K2HfO3 in P63/mcm by G0W0@r²SCAN, with spin-orbit coupling where it matters, at 300 K -> G0W0 hole density-of-states effective mass 2.71 m0
Ca2BiH in P4/nmm, #129 by G0W0@r²SCAN, with spin-orbit coupling where it matters, at 300 K -> G0W0 hole density-of-states effective mass 0.55 m0
AgMgGaSe3 in Cm by G0W0@r²SCAN, with spin-orbit coupling where it matters, at 300 K -> G0W0 hole density-of-states effective mass 2.18 m0
NaInS2 in R-3m, #166 by G0W0@r²SCAN, with spin-orbit coupling where it matters, at 300 K -> G0W0 hole density-of-states effective mass 4.97 m0
wurtzite-derived ZnSiN2 by G0W0@r²SCAN, with spin-orbit coupling where it matters, at 300 K -> G0W0 hole density-of-states effective mass 3.17 m0
ScInTe3 in Cmc2_1, #36, start: r²SCAN, carriers: holes by G0W0@r²SCAN, with spin-orbit coupling where it matters, at 300 K -> G0W0 hole density-of-states effective mass 0.41 m0
orthorhombic perovskite CdHfO3 by G0W0@r²SCAN, with spin-orbit coupling where it matters, at 300 K -> G0W0 hole density-of-states effective mass 8.90 m0
orthorhombic Sr2Si by G0W0@r²SCAN, with spin-orbit coupling where it matters, at 300 K -> G0W0 hole density-of-states effective mass 1.59 m0
Sr4Zr3TiO12 in P4/mmm by G0W0@r²SCAN, with spin-orbit coupling where it matters, at 300 K -> G0W0 hole density-of-states effective mass 7.84 m0
wolframite-type ScNbO4 in P2/c by G0W0@r²SCAN, with spin-orbit coupling where it matters, at 300 K -> G0W0 hole density-of-states effective mass 7.96 m0